formula  symmetry  functional  remark  net magnetic moment [μB per atom]
chalcopyrite BeCN2  I-42d  r2SCAN  -  0.00
NaNiSi  P4/nmm  r2SCAN+rVV10  -  0.00
Th3CN2  P-3m1  r2SCAN  -  0.00
LaOsGe  P4/nmm  r2SCAN  -  0.00
IrTaO4  P2/c  r2SCAN  -  0.00
ordered Ba0.5Ca0.5Rh2  F-43m  PBE  -  0.00
CsSn2O2F5  Cmmm  r2SCAN+rVV10  -  0.00
LaNiSn  Pnma  r2SCAN  -  0.00
cubic PbZrO3  -  r2SCAN+rVV10  -  0.00
GdRu2SiC  Cmcm  r2SCAN  -  0.00
Mg2TiTa3O12  Cmm2  r2SCAN  the magnetic order is undecided  0.03
Nd4O4Se3  Amm2  r2SCAN  4f moments left out  0.00